{"compound": "Ni3Fe", "system": "(111) film, about 8 Å thick, with Pt for the outermost Ni", "method": "AM05", "remark": "doubtful", "spin polarisation near the Fermi level [%]": -49.43}
{"compound": "α-iron", "system": "(111) surface plane, thickness t = 4.1 Å", "method": "GGA-PBE", "spin polarisation near the Fermi level [%]": -36.17, "largest spin moment on one atom [μB]": 2.850}
{"compound": "L11 NiCu", "system": "(112̄0) surface plane, thickness t = 4.9 Å", "method": "GGA-PBEsol", "remark": "doubtful", "spin polarisation near the Fermi level [%]": -62.24, "largest spin moment on one atom [μB]": 0.465}
{"compound": "hexagonal NiAg", "space_group": "P6̄m2", "system": "(112̄0) surface plane, thickness t = 5.4 Å", "method": "GGA-PBEsol", "spin polarisation near the Fermi level [%]": -70.76}
{"compound": "L10 iron platinum", "space_group": "P4/mmm", "system": "(110) surface plane, thickness t = 5.7 Å", "method": "GGA-PBEsol", "remark": "doubtful", "spin polarisation near the Fermi level [%]": -49.15}
{"compound": "cubic Ni₇Au", "space_group": "Fm3̄m", "system": "Zn(Au) defect, 1 in every 4 substituted", "method": "DFT-LDA", "remark": "doubtful", "spin polarisation near the Fermi level [%]": -54.45, "net spin moment of the cell [μB]": 14.25}
{"compound": "rhombohedral CoFe", "space_group": "R3̄m", "system": "(101̄0) surface plane, thickness t = 5.7 Å", "method": "GGA-PBEsol", "spin polarisation near the Fermi level [%]": -65.70, "largest spin moment on one atom [μB]": 2.800}
{"compound": "tetragonal CeAgSb₂", "space_group": "P4/nmm", "system": "(100) surface plane, thickness t = 6.5 Å", "method": "GGA-PBEsol", "remark": "doubtful", "spin polarisation near the Fermi level [%]": 53.86}
{"compound": "Fe3Si", "space_group": "Fm-3m", "system": "Ga substituting for Si, 1 in 8", "method": "DFT-LDA", "remark": "doubtful: the average over energy may be far from the value at the Fermi level itself, and can even change the other way", "spin polarisation near the Fermi level [%]": 25.43}
{"compound": "orthorhombic FeNbO₄ (iron(III) niobate)", "space_group": "Cmmm", "system": "(010) surface plane, thickness t = 10.1 Å", "method": "GGA-PBEsol", "remark": "not the ground state", "spin polarisation near the Fermi level [%]": -23.31, "largest spin moment on one atom [μB]": 3.954}
{"compound": "tetragonal CoAgAl₂", "space_group": "P4mm", "system": "(110) surface plane, thickness t = 4.5 Å", "method": "GGA-PBEsol", "remark": "doubtful", "spin polarisation near the Fermi level [%]": -2.54}
{"compound": "monoclinic Al₃V₃C₄O₄", "space_group": "Pm", "system": "neutral v(C) defect (site 2 of 4), 28 atoms per supercell", "method": "GGA-PBE", "spin polarisation near the Fermi level [%]": 50.42, "net spin moment of the cell [μB]": 5.996, "largest spin moment on one atom [μB]": 1.125}